Calculated properties

1. Sn2Si3 (Imm2), pressurized to 4.5 GPa: r²SCAN distance from silicon to the furthest atom in its first coordination sphere 2.543 Å, ΔV/V0 -5.614 %
2. Si4CGe3 (Amm2), pressurized to 12 GPa: r²SCAN distance from silicon to the furthest atom in its first coordination sphere 2.286 Å, ΔV/V0 -9.667 %
3. GeSi2 (Imma): GGA-PBEsol distance from silicon to the furthest atom in its first coordination sphere 2.399 Å
4. CoAlSi (P21/m), at 9 GPa: r²SCAN distance from silicon to the furthest atom in its first coordination sphere 2.797 Å, ΔV/V0 -5.163 %